Simulation summary

| compound | case | functional | remark | log10 of the equilibrium fractional coverage by the intact molecule, ignoring reactions (400 °C) |
|---|---|---|---|---|
| clean TiN(100) surface | MoO2Cl2 adsorbed on a full inhibitor layer of 3-hexyne (bound by hexyne → C6H9* + ½ H2; 2.8 per nm²), 1.78 nm² supercell, gas pressure 10 Pa | transition-state theory on rev-vdW-DF2//r²SCAN+rVV10 | not checked against measurements; its electronic state is in doubt; with estimated vibrations | 0.0 |